With BLYP, we obtain for CoNiGe (space group P3m1) (in the PdNiGe lattice) a total magnetic moment per atom of 0.31 μB per atom.